DFT results

| crystal | symmetry | theory | volume per atom [Å³ per atom] |
|---|---|---|---|
| ZnCo4Ti5 | P4/mmm | r²SCAN | 13.7 |
| GaIr2CaSi | P4/nmm | r²SCAN | 17.2 |